| formula | symmetry | theory | ΔE_mix vs. C2 Cd2Sn2As3Sb and C2 Zn2Sn2As3Sb [meV/atom] |
|---|---|---|---|
| ZnCd3Sn4As6Sb2 | P1, No. 1 | r2SCAN | 6.217 |